First-principles data

At the r²SCAN level, C on Si's site in diamond cubic Si in Fd-3m (charge 0, Td symmetry) shows a mean C–Si distance over 4 neighbors of the defect C atom in a 64-site cell with one k-point of 2.029 angstrom and a net spin magnetic moment of 0 Bohr magnetons.